Simulation summary

Ru(0001) (clean surface), surface Ru atom (bonded to 9 Ru, and to N of the adsorbate; 0.1 Å above the adsorbate-free surface's top heavy atom; one of 4 alike) beside intact adsorbed W(NtBu)2(NMe2)2, adsorbed at a surface density of 0.63 × 10¹⁴ per cm² | r2SCAN ΔSCF on r2SCAN+rVV10 geometries (remark: its lab check passed, but had no case like this; partly dissociated, with a bond stretched by over 18%; at best metastable, as a reacted form is lower) | core-level Ru 3d5/2 binding energy (from the Fermi level, calibrated to one measured line) 279.76 eV | core-level Ru 3d5/2 binding-energy shift (relative to the substrate's own line) -0.23 eV | initial-state part of the Ru 3d5/2 shift (relative to the substrate's own line) -0.16 eV | final-state (screening) part of the Ru 3d5/2 shift (relative to the substrate's own line) -0.07 eV